Simulation summary

Er6AuAl5O18 (P2_1), spin-restricted by r2SCAN0 -> formation energy -3.40 eV per atom
magnesium metastannate (MgSnO3) (P-31c) by r2SCAN meta-GGA -> formation energy -2.21 eV per atom
Mg7Hg6ReTe14 (R3) by r2SCAN+rVV10 -> formation energy -0.45 eV per atom
Sb7Te (P3m1) by DFT-LDA -> formation energy 0.09 eV per atom
Pd3As2Se4 (Pbca) by DFT (PBEsol) -> formation energy -0.36 eV per atom
Li8Th3ZrTe12 (P2) by r2SCAN meta-GGA -> formation energy -1.24 eV per atom
Mg2Zr (P-3m1) by r2SCAN meta-GGA -> formation energy 0.02 eV per atom
Sc5Ir2Ga5 (Immm) by r2SCAN meta-GGA -> formation energy -0.81 eV per atom